Computed values

Within MS-PBEl, monoclinic PtPdV6Si2Ge2 in #6 (remark: doubtful: it includes the strain energy of another functional's geometry) is found to have a formation energy of -0.40 eV/atom. Within r2SCAN, a neutral V_N center (next to 2 Hf and 4 Ti) in tetragonal ordered Hf0.25Ti0.75N in #139 (32-atom cell) is found to have a density of states within about 0.4 eV of the Fermi level of 0.422 states/eV per atom. Within PBEsol, the (11-20) trigonal SrPtWO6 surface in #149 (10.5 Å film) (remark: doubtful: a missing or small moment may come from starting with too little spin, or none) is found to have an electron affinity of 5.55 eV. Within PBEsol, tetragonal Ti3Pd2 in #123 is found to have a lattice constant a of 2.825 Å, a lattice constant c of 19.17 Å, a density of 7.739 g/cm³, a mean distance to the nearest neighbour of 2.756 Å and a shortest distance between two atoms of 2.740 Å. Within HSE06, a neutral Ba vacancy (site 1 of 3) in Ba5Ag2Sn in Fmmm (32-atom cell, from the pure elements) (remark: doubtful: it includes the strain energy of another functional's geometry) is found to have a formation energy of 0.49 eV. Within HSE06, an Ag_Cu center in cubic HfCu4Al in #216 (1 in 16) is found to have a density of states within about 0.4 eV of the Fermi level of 0.366 states/eV per atom. Within PBEsol, the (11-20) rhombohedral Ag2Cu5 surface in #166 (4.0 Å film) is found to have a surface energy of 1.51 J/m2. the (110) tetragonal Hf2FeIn surface in #123 (4.3 Å film) was studied in r2SCAN, where its work function equals 4.13 eV. Within PET-OMAD-S (machine-learned potential), a B_C center (site 3 of 3) in triclinic Sn3Si4C3 in #1 (1 in 9) is found to have a substitution energy of -0.62 eV. A neutral V_Si center in orthorhombic HfMoSi in #62 (24-atom cell) was studied in PBEsol, where its density of states within about 0.4 eV of the Fermi level equals 0.515 states/eV per atom. A S_P center (4-fold site) in tetragonal Y2Ir4CuP3 in #115 (1 in 12) was studied in MACE-MPA-0 (machine-learned potential), where its substitution energy equals 0.91 eV. fcc iridium was studied in r2SCAN+SOC, where its density of states within about 0.4 eV of the Fermi level equals 0.910 states/eV per atom.